DFT results

amorphous InGaZnO4, Zn atom (bonded to 4 O; 3.71 Å from the defect) at interstitial H (charge -1; as a hydroxyl; nearest metals Zn at 2.3 Å, Ga at 2.4 Å, Zn at 2.6 Å, Ga at 2.7 Å and Zn at 2.7 Å)
functional: DFT-r2SCAN
remark: such values missed their lab check; a learned potential made the glass; the structure isn't a minimum in HSE06; it may ionize in a larger cell; metals trap two of the electrons, and in HSE06 such forms are almost never as stable as charge +1; includes a lasting rearrangement of the glass
C_Q (e²qQ/h) of ⁶⁷Zn: 20.4 MHz
electric-field-gradient (EFG) asymmetry η: 0.84

(101) surface of α-cristobalite SiO2 with a single-silanol density of 4.9 nm⁻², N atom (in a molecule with no bond to the surface; bonded to H and 2 C; donating an H bond to O) of intact adsorbed imidazole, adsorbed at a surface density of 0.61 × 10¹⁴ per cm²
functional: r2SCAN ΔSCF on r2SCAN+rVV10 geometries
remark: its lab check passed, but had no case like this
N 1s core ionization energy (relative to the vacuum level of the surface with no adsorbate, calibrated using one experimental peak): 406.26 eV

Si–O bond-breaking reaction between H2O and the organosilicate low-k model compound Si(OSiH3)2(CH3)-OSiH3 in the aqueous phase, associative mechanism, in pure water, 3 extra water molecules treated explicitly
functional: ωB97M-V/SMD//B3LYP-D4
remark: this method missed its lab check
Gibbs energy of activation at 25 °C taken as the largest increase from the reactants or any preceding minimum: 113.4 kJ mol⁻¹
per-bond log10 TST rate (rate in s⁻¹) in water alone at T = 25 °C: -7.1

amorphous oxide of In and Ga in the atomic ratio 2:1, In atom (neighbours O at 2.02, 2.09, 2.10, 2.19 and 2.29 Å; nearest metal In at 3.22 Å; 2.44 Å from the defect) at an O vacancy (charge +2; the missing O was bonded to 1 In and 2 Ga; nearest metals Ga at 2.1 Å, In at 2.4 Å, Ga at 2.6 Å, In at 3.3 Å and In at 3.3 Å)
functional: DFT-r2SCAN
remark: not checked against measurements; a learned potential made the glass; without the cell's charged background, about 0.2 eV higher per unit of positive charge; with the core hole its sign may differ
initial-state In 1s core-level binding energy shift relative to the In average in the defect-free film: 0.12 eV
In 1s binding energy shift in the initial-state approximation, relative to the same atom without the defect: 0.51 eV